Pr₂SiO₄Te (Pbcm, No. 57) by the Wannier-Mott model (on r2SCAN's masses and permittivity) (remark: by the Wannier-Mott model; 4f levels left out) => computed electron–hole binding energy counted in the optical gap E_opt 0.18 eV
Sc₃IrS₆ (Fdd2, No. 43) by the Wannier-Mott model (on r2SCAN's masses and permittivity) (remark: by the Wannier-Mott model) => computed electron–hole binding energy counted in the optical gap E_opt 0.10 eV